DFT results

- H2 Ni1 O3 Sr3 in Pmm2: DFT (r2SCAN) calculated bandgap energy 1.7 eV
- GdCrC2 in Amm2: DFT (r2SCAN) total magnetic moment per atom 0.0 μB per atom
- Ge1 N3 P1 in Pna21: r²SCAN+rVV10 total magnetic moment per atom 0.0 μB per atom
- HgAu2Se2 in C2/m: r²SCAN+rVV10 (remark: the crystal is unstable) −ΔE_rxn for O2 uptake 2.41 eV per molecule
- K1 Li1 O1 in P4/nmm: DFT (r2SCAN) shear elastic modulus 29 GPa, Young's modulus 70 GPa
- Ca1 N1 Ni1 in P42/mmc: DFT (PBE) shear elastic modulus 55 GPa, Young's modulus 141 GPa
- Ba3 In2 O5 Te1 in P4/mmm: hybrid DFT (HSE06) total magnetic moment per atom 0.0 μB per atom
- Bi1 S3 Tl3 in R3m: DFT (r2SCAN) high-frequency dielectric constant ε_∞ (r2SCAN) 9.76
- Fe2 Ti6 Zn1 in I4/mmm: r²SCAN+rVV10 enthalpy of formation -0.1 eV per atom
- Ni3 O4 in C2/m: r²SCAN+U enthalpy of formation -1.0 eV per atom
- Cs2 F6 Ga1 Tl1 in R3: hybrid DFT (HSE06) calculated bandgap energy 6.7 eV
- Se3 Th1 in Pnma: DFT (r2SCAN) mass per unit volume 6.42 g/cc, atomization energy per atom 4.97 eV per atom [measured: Se3 Th1 (ZrSe3 type, P21/m): density 6.77 g/cm³ (X-ray density from lattice parameters, X-ray diffraction)]